Simulation summary

Within DD-RSH-CAM, Cu(Al) in Al2MgO4 spinel (remark: less sure for a partly filled d or f shell; the carriers may be the host's own; a charge may not be stable; the host's gap may be too wide; this method missed its lab check) is found to have a transition level above valence band (+2/+1) of 0.69 eV and a transition level below conduction band (+2/+1) of 8.54 eV.
an isolated Pt adatom on the clean p(2×2) buckled-dimer Ge(100) surface (including any reaction with the surface) was studied in rev-vdW-DF2 (remark: the same calculation in r2SCAN+rVV10 missed its lab check; an atom lies within the surface; it reacts with the surface, and a lower structure may well be missing; the program warned about an electronic state), where its binding energy against the free atom (positive if bound) equals 5.12 eV.
perovskite-phase SrHfO3 with 1 calcium substituted for hafnium and 1 oxygen vacancy for every 8 formula units (lowest arrangement found, stress-free, space group P1) was studied in HSE06 on r²SCAN+rVV10 geometries (remark: not checked against measurements), where its calculated band gap equals 4.16 eV.
A Zn atom (bonded to 4 O; 3.29 Å from the defect) at interstitial H (charge -1; as H on metal; nearest metals In at 1.8 Å, Zn at 2.1 Å, In at 2.8 Å, Ga at 3.1 Å and Zn at 3.3 Å) in InGaZnO4 (amorphous, quench rate = 270 K/ps) was studied in r2SCAN (remark: not checked against measurements; a learned potential made the glass; usually not the lowest form at this charge; includes a lasting rearrangement of the glass; without the cell's charged background, about 0.2 eV higher per unit of positive charge; with the core hole its sign may differ), where its initial-state Zn 1s binding-energy shift (relative to its element's mean in the defect-free film) equals 0.34 eV and its initial-state Zn 1s binding-energy shift (relative to the same atom without the defect) equals 0.05 eV.
Within HSE06, Cu(Si) in sinoite (N2OSi2) (charge 0, spin 3/2, about C1 symmetry, nucleus: N with 2 Si at 1.71 Å and 1 Cu at 1.88 Å, 1.88 Å from the atom with the most spin) is found to have a principal ¹⁴N hyperfine value (smallest in size) of 6.66 MHz, a principal ¹⁴N hyperfine value (middle in size) of 11.1 MHz, a principal ¹⁴N hyperfine value (largest in size) of 25.5 MHz and a core-polarization part of the isotropic ¹⁴N hyperfine coupling of -7.24 MHz.
Within ωB97X-D3(BJ), gaseous Si(vinyl)Cl2⁻ (singlet, anion of: dichloro(vinyl)silicon) is found to have a Hirshfeld charge on the Si atom of -0.06 e, a Hirshfeld charge on the vinyl ligand of -0.30 e and a Hirshfeld charge on each Cl atom of -0.32 e.
the reaction CH2C(CH2)NC(CH3)NC(CH2)CH2* → CH2C(CH)NC(CH3)NC(CH2)CH2* + H* on Ni-terminated δ-Ni2Si(100) (axes b < a < c) was studied in r²SCAN+rVV10//rev-vdW-DF2 (remark: the same calculation in rev-vdW-DF2 missed its lab check), where its activation barrier from the adsorbed reactant equals 0.81 eV.
the reaction 3 CoSi2(s) + [CoCl2]2(g) → 5 CoSi(s) + SiCl4(g) was studied in optB88-vdW//rev-vdW-DF2 (remark: this method missed its lab check, putting depositions too far uphill), where its electronic reaction energy equals -5.68 eV, its reaction free energy with each gas at 1 bar (200 °C) equals -5.19 eV, its reaction free energy with each gas at 1 bar (300 °C) equals -5.10 eV and its reaction free energy with each gas at 1 bar (400 °C) equals -5.00 eV.
Within TASK, an O vacancy near the interface of amorphous Al2O3 on amorphous In3GaZn2O8 (0.6 Å into the amorphous In3GaZn2O8 from interface 2) (remark: one site in one model; the glass itself may hold the carrier; a lower structure may be missing; the same calculation in HSE06 missed its lab check) is found to have a transition level above valence band of amorphous In3GaZn2O8 (+2/0) of 1.78 eV.
Al3La5Ni2 (#63) (r2SCAN structure, axes b < c < a) was studied in r²SCAN + Boltzmann transport with a constant mean free path (remark: this method missed its lab check; the mean Hall coefficient's sign depends on the scattering that is assumed; the bands' parts of the mean Hall coefficient nearly cancel, so unequal scattering could change even its sign), where its ordinary weak-field Hall coefficient at 295 K (negative if electron-like) (field along a) equals 4.29 ×10⁻¹⁰ m³/C, its ordinary weak-field Hall coefficient at 295 K (negative if electron-like) (field along b) equals 0.329 ×10⁻¹⁰ m³/C, its ordinary weak-field Hall coefficient at 295 K (negative if electron-like) (field along c) equals 5.13 ×10⁻¹⁰ m³/C and its ordinary weak-field Hall coefficient at 295 K (negative if electron-like) (averaged over directions) equals 3.25 ×10⁻¹⁰ m³/C.
cubic rocksalt (B1) AlN doped with silicon on 18.8% of the cation sites, charge-balanced by vacancies on 6.25% of the cation sites (stress-free, one quasi-random Al36Si9N48 cell) was studied in r2SCAN (remark: the same calculation in r2SCAN+rVV10 missed its lab check), where its energy relative to the wurtzite phase equals 383.6 meV per formula unit.
Within r²SCAN+rVV10//rev-vdW-DF2, the reaction Ti(CH3CH(CH2)CH3)I3* → Ti(CH3C(CH2)CH3)I3* + H* on Al-terminated γ-TiAl(110) (remark: this method puts whole depositions too far uphill; the slab's lower magnetic state isn't used) is found to have a reaction energy (each species adsorbed separately) of 0.19 eV.
Within RPBE on rescaled r²SCAN geometries, an added oxygen atom in amorphous Ta4N5 (mean over cells, without zero-point energy) (remark: not checked against measurements; a lower path may have been missed; for H in metallic glasses such barriers are mostly above the measured ones; a learned potential made the glass) is found to have an activation energy of permeation (per atom, from triplet O2 gas) of -0.62 eV.
Within ωB97M-V//ωB97X-D3(BJ), gaseous SiHFClI (name: chlorofluoroiodosilane) is found to have a Si 3p share of the extra electron's orbital in the relaxed anion of 29 %, a I 5p share of the extra electron's orbital in the relaxed anion of 26 %, a Si 3s share of the extra electron's orbital in the relaxed anion of 22 %, a Cl 3p share of the extra electron's orbital in the relaxed anion of 12 %, a share of the extra electron's orbital in the relaxed anion that lies outside the free atoms' occupied shells of 4 % and a root-mean-square radius of the extra electron's orbital in the relaxed anion of 2.3 Å.
Within harmonic transition-state theory on optB88-vdW//rev-vdW-DF2, the reaction AlH2(acac)* → AlH(acac)* + H* on Al-terminated θ-CuAl2(001) (acac: acetylacetonate) (remark: the same calculation in rev-vdW-DF2 missed its lab check on barriers; the surface itself rearranges) is found to have a log10 of the forward rate constant in s⁻¹ (200 °C) of 4.8, a log10 of the forward rate constant in s⁻¹ (300 °C) of 6.3, a log10 of the forward rate constant in s⁻¹ (400 °C) of 7.3 and a log10 of the backward rate constant in s⁻¹ (300 °C, per site at unit coverages) of 6.7.
An O atom (bonded to 2 Ga and 2 Zn; 3.79 Å from the defect) at an O vacancy holding one H (charge -1; as H on metal; the missing O was bonded to 2 In, 1 Ga and 1 Zn; nearest metals In at 2.0 Å, In at 2.2 Å, Ga at 2.2 Å, Zn at 2.3 Å and Ga at 3.5 Å) in a-InGaZnO (In:Ga:Zn = 1:3:2) was studied in r2SCAN (remark: such values missed their lab check; a learned potential made the glass; metals trap two of the electrons, and in HSE06 such forms are almost never as stable as charge +1; the sign means little, as η is near 1), where its quadrupole coupling C_Q of ¹⁷O equals 3.10 MHz and its field-gradient asymmetry η equals 0.93.
Within r²SCAN+rVV10 with HSE06 band edges, Zr(Zn) in cubic TeZn is found to have a highest stable charge of 2 e and a lowest stable charge of -1 e.
Bis(cyclopentadienyl)ruthenium adsorbed on a full inhibitor layer of trimethoxy(propyl)silane (bound by Si(nPr)(OMe)3 → SiC6H15O3* + ½ H2; 1.9 per nm²), less one molecule per cell, on bare Ru(0001) (1.57 nm² cell) was studied in transition-state theory on optB88-vdW//r²SCAN+rVV10 (remark: not checked against measurements; it binds more strongly between the inhibitors; rates may be too high at low temperature; with estimated vibrations), where its Arrhenius activation energy of molecular desorption (250 °C) equals 1.04 eV, its log10 of the rate constant of molecular desorption in s⁻¹ (150 °C) equals 3.9, its log10 of the rate constant of molecular desorption in s⁻¹ (250 °C) equals 6.3 and its log10 of the rate constant of molecular desorption in s⁻¹ (350 °C) equals 7.8.
Within transition-state theory on r²SCAN+rVV10, the reaction MoCp2H2 → C10H11Mo* + H* (by C-H scission; MoCp2H2 = bis(cyclopentadienyl)dihydridomolybdenum) at a full inhibitor layer of (dimethylamino)trimethylsilane (bound by SiMe3(NMe2) → SiC5H14N* + ½ H2; 2.0 per nm²) on clean (110) facet of W (1.48 nm² cell, gas at 10 Pa) (remark: not checked against measurements; from a constrained structure, not a true saddle; other bonds change too; the inhibitors move aside, over an unknown barrier; the top may be a constrained point on the way into the layer; with estimated vibrations) is found to have a log10 of the prefactor of the reaction from the adsorbed state in s⁻¹ (250 °C) of 12.4 and a log10 of the rate constant of the reaction from the adsorbed state in s⁻¹ (250 °C) of -5.2.
the gas-phase dissociative electron attachment e⁻ + GeMeCl2 → GeCl2⁻ + CH3 was studied in ωB97M-V//ωB97X-D3(BJ) (remark: not checked against measurements), where its thermochemical threshold energy at 0 K equals -0.20 eV.
gaseous Mn(dmae)2 (dmae: 2-dimethylaminoethoxo) was studied in r²SCAN-D4//PBE0-D3(BJ), where its energy of the quartet relative to the sextet equals 39.4 kJ/mol.
NbS (P-6m2) was studied in LAK (remark: not checked against measurements), where its Fermi surface area summed over both spins equals 37.3 Å⁻², its mean Fermi velocity equals 6.21 ×10⁵ m/s and its density of states at the Fermi level equals 0.639 states/(eV atom).
HCl adsorbate on the (101) surface of α-cristobalite SiO2 with a single silanol coverage of 4.9 per nm² (coverage 0.61 per nm², intact) was studied in r²SCAN+rVV10, where its shortest hydrogen bond (Cl-H···O, from the adsorbate's H to the acceptor) equals 1.59 Å and its largest change in Cl-H bond length on adsorption equals 0.067 Å.
the reaction C2* → 2 C* on Si/Ti-terminated C54-TiSi2(131) (axes a < b < c) was studied in harmonic transition-state theory on rev-vdW-DF2 (remark: this method missed its lab check on barriers; the saddle has no imaginary mode on a rigid slab; the surface itself rearranges; a much lower path may exist), where its log10 of the forward rate constant in s⁻¹ (200 °C) equals -4.4, its log10 of the forward rate constant in s⁻¹ (300 °C) equals -1.4 and its log10 of the forward rate constant in s⁻¹ (400 °C) equals 0.8.
Within HSE06 on r²SCAN geometries, an O atom (bonded to 1 In, 2 Ga and 1 Zn; 2.56 Å from the defect) at an O vacancy holding two H (charge 0; as two H on metals; the missing O was bonded to 2 Ga and 1 Zn; nearest metals Ga at 1.9 Å, Zn at 1.9 Å, Ga at 2.2 Å, Ga at 2.8 Å and In at 3.6 Å) in a-InGaZnO (In:Ga:Zn = 2:1:1) (remark: such values missed their lab check; a learned potential made the glass; includes a lasting rearrangement of the glass; the sign means little, as η is near 1) is found to have a quadrupole coupling C_Q of ¹⁷O of 2.96 MHz.
I41/amd TiO2 (anatase) as a freestanding (101) slab 6 cation layers thick (bare) was studied in r²SCAN+rVV10 (remark: the same calculation in HSE06 missed its lab check; the k-mesh can miss a band edge), where its ionisation energy (from the bulk band edge, mean of both faces) equals 7.74 eV.
Within RPBE//rev-vdW-DF2, Mo(N(CH3)2)4 adsorbed on Mo/Si-terminated tetragonal MoSi2(110) (remark: the same calculation in rev-vdW-DF2 missed its lab check) is found to have an adsorption energy (negative if bound) of -0.61 eV and a formation energy (against Mo(s), CH4(g), NH3(g) and H2(g)) of 10.33 eV.
Within LAK on r²SCAN geometries, an O atom (bonded to 3 In and 1 Zn; 1.57 Å from the defect) at interstitial H (charge +1; as a hydroxyl; nearest metals Zn at 2.4 Å, Zn at 2.6 Å, In at 2.6 Å, In at 2.8 Å and In at 3.0 Å) in amorphous indium zinc oxide with an atomic In:Zn ratio of 1:1 (remark: such values missed their lab check; a learned potential made the glass) is found to have a quadrupole coupling C_Q of ¹⁷O of 2.42 MHz.
polar orthorhombic (Pca21) ZrO2 with Ce on 9.38% of the cation sites (stress-free, one quasi-random Zr29Ce3O64 cell) was studied in r²SCAN+rVV10, where its volume per cation site equals 34.62 Å³ and its mean polar displacement of the anions from their fluorite sites equals 0.271 Å.
Within rev-vdW-DF2, cyclo[CH(O)CHCHCHCHCH](ads) + O(ads) → cyclo[CCH(O)CHCHCHCH](ads) + OH(ads) on Mo(111) is found to have a C-H distance in the transition state (breaking bond) of 1.53 Å, a H-O distance in the transition state (forming bond) of 1.16 Å, a magnitude of the transition state's imaginary frequency (rigid slab) of 996 cm-1, a net Bader charge on the adsorbate in the transition state of -2.22 e and a zero-point correction to the forward barrier of -0.08 eV.
Within rev-vdW-DF2, Rh(111) with adsorbed CH2CHCO is found to have a net Bader charge on the adsorbate of -0.46 e, a work function change on adsorption (one adsorbate per 1.01 nm²) of -0.25 eV and a highest harmonic wavenumber of the adsorbate of 3032 cm-1.
lone copper atom on a free-standing one-layer 1T-ZrS2 membrane with two S vacancies, one in each face and as near each other as possible was studied in r²SCAN+rVV10 (remark: this method missed its lab check; the empty opening is metastable), where its binding energy (at its deepest site, against the free atom, positive if bound) equals 3.82 eV, its energy relative to the free atom (at the transition state for passing through) equals -2.73 eV, its energy relative to bulk Cu (at its deepest site) equals 0.32 eV, its energy relative to bulk Cu (at the transition state for passing through) equals 1.41 eV, its energy relative to an adatom on the pristine sheet (at its deepest site) equals -0.57 eV and its energy relative to an adatom on the pristine sheet (at the transition state for passing through) equals 0.53 eV.